According to PBE, 4H-silicon carbide (P63mc starting geometry (form 1)) (remark: doubtful: it includes the strain energy of another functional's geometry) has a relative energy vs. the R3m polymorph of -0.09 meV/atom.